DFT results

crystal & symmetry & case & method & result \\
\hline
L11 CuNi & - & - & linear response in PBEsol & electron-phonon coupling strength 0.11 \\
KBaBO3 & C2/m & - & r²SCAN+rVV10 & formation enthalpy -2.74 eV/atom \\
hexagonal GaV3C2 & P6_3/mmc & - & PBEsol & total magnetic moment per atom 0.00 μB/atom \\
Na2NiSn3O8 & R3m & - & HSE06 & atomic volume 14.0 Å³/atom \\
tetragonal BeHgSe2 & I-42d & - & r2SCAN & modulus of rigidity (G) 29 GPa; E-modulus 76 GPa \\
monoclinic VZrO4 & P2/c & - & spin-polarised G₀W₀@HSE06 (with r²SCAN+U's spin-orbit coupling added) & energy separation between spin-up and spin-down conduction band minima from one-shot GW on HSE06 with spin-orbit interaction 0.00 eV; G0W0(HSE06) quasiparticle gap including SOC 2.97 eV; separation between the CBM and the lowest empty d state in spin-orbit-corrected one-shot GW starting from HSE06 0.00 eV \\
Ca2PH & R-3m & - & HSE06 & calculated bandgap 1.80 eV \\
tetragonal Co2B & I4/mcm & - & r2SCAN & formation enthalpy -0.18 eV/atom \\
rhombohedral Zn2SeS & R3m & - & r2SCAN & modulus of rigidity (G) 33 GPa; E-modulus 85 GPa \\
CrB-type GaNd & - & spin-restricted & r2SCAN & formation enthalpy -0.70 eV/atom \\
Th2SnN2 & I4/mmm & - & r2SCAN & formation enthalpy -1.54 eV/atom \\
monoclinic Ta3Zr2Ge4 & P2_1/c & compare: elements & LDA & LDA equilibrium volume 16.70 Å³/atom; LDA formation energy -0.708 eV/atom \\